Formula, Symmetry, Method, Remark, B/G, P-wave velocity VP [km/s], S-wave velocity VS [km/s], Average sound velocity [km/s], Debye characteristic temperature [K], "κph,min [W/m·K]"
RbZn₂(BO₃)Br₂, R32, DFT-r2SCAN, -, 2.70, 3.92, 1.95, 2.19, 228, 0.53
C16H10CdN6S2, P-1, r2SCAN+rVV10, -, 1.98, 4.20, 2.31, 2.57, 345, 0.99
AgAu₅Sb, P4/mmm, DFT-r2SCAN, "metallic, and in good metals electrons carry most of the heat", 6.03, 3.05, 1.12, 1.28, 141, 0.41
SrPdAl11, C2/m, DFT-r2SCAN, "metallic, and in good metals electrons carry most of the heat", 2.06, 6.13, 3.33, 3.71, 425, 1.0